DFT results

## Ca2ZnNSb (space group P21/m)
DFT (PBEsol) results
volumetric mass density: 4.385 g/cm^3
nearest-neighbor distance averaged over all atoms: 2.231 angstrom
lattice constant a: 6.852 angstrom
b: 3.993 angstrom
cell parameter along the c axis: 8.185 angstrom
conventional unit cell angle β: 108.0 deg

## La4Co3Zn (space group Pmm2)
DFT (PBEsol) results
calculated band gap Eg: 0.00 eV

## carbon bisulfide (space group Pnma), at a pressure of 1 GPa
PBEsol+D3(BJ) results
cell volume per atom: 21.3 Å3/atom

## intermetallic Mo3Rh2Ni (space group P-6m2)
vdW-DF-C09 results
remark: doubtful: it includes the strain energy of another functional's geometry
ΔHf: -0.03 eV per atom

## intermetallic MnRh2Al (space group P4/mmm)
DFT (PBEsol) results
cell volume per atom: 13.2 Å3/atom

## K2PdH3Cl (space group Amm2)
SCAN results
remark: doubtful
orientationally averaged effective hole mass (harmonic average): 0.975 mₑ

## In2ZnSiO4 (space group C2/m)
MACE-MPA-0 (machine-learned potential) results
remark: without LO-TO splitting
ω_max(Γ): 648 cm^-1

## lead tin hafnium oxide Pb2SnHf3O9 (space group P4/mmm)
r2SCAN+rVV10 results
remark: doubtful: it includes the strain energy of another functional's geometry
ΔHf: -2.82 eV per atom